Within HSE06 ΔSCF on r²SCAN+rVV10 geometries, a C atom (in C8H24N4Ta; bonded to 3 H and N; one of 8 alike) of the adsorbed product of the step O-H* + Ta(NMe2)5 → O-Ta(NMe2)4* + HNMe2 on (101) face of alpha-cristobalite SiO<sub>2</sub> carrying 4.9 hydroxyls per square nanometre as single silanols (coverage 0.61 per nm²) (remark: not checked against measurements; the product may have lower forms) is found to have a core-level C 1s binding-energy shift (relative to C bonded to 3 H and N in gaseous Ta(NMe2)5) of 0.46 eV.
A C atom (bonded to H and 2 C; one of 5 alike) of intact adsorbed PhSH on surface-hydroxylated m-HfO<sub>2</sub>(-111) (2.3 OH_t and 2.3 OH_br per nm²) (coverage 0.76 per nm²) was studied in PBEsol ΔSCF on r²SCAN+rVV10 geometries (remark: not checked against measurements), where its core-level C 1s binding-energy shift (relative to C bonded to H and 2 C in gaseous PhSH, 1.39 and 1.39 Å from its heavy neighbours) equals -0.68 eV.